Simulation summary

formula; symmetry; case; functional; remark; E_surf [J/m^2]
Li3N-type trisodium nitride; -; (11-20) face, 8.9 Å film; RPBE+D3; doubtful: it includes the strain energy of another functional's geometry; 0.6
BaFe2S3; Cmcm; (110) face, 13.2 Å film; DFT-LDA; doubtful: it includes the strain energy of another functional's geometry; 0.6